Calculations on the band of the O-H stretch of OH bonded to Hf (the 3rd highest in wavenumber of 3 such; one mode per cell) at the reacting site before the step Hf-O-H* + SiMe3(NMe2) → Hf-O-SiMe3* + HNMe2 (earlier: HfCl4 binds at O-H and loses Cl as HCl, then H2O replaces the grafted group's Cl with OH, releasing HCl (three times)) on (101)-oriented alpha-cristobalite SiO$_2$ with 4.9 Q3 Si-OH surface sites per nm² (cell covering 1.6 square nanometres) with DFT-PBEsol yield a mean length of the stretching bonds of 0.973 Å.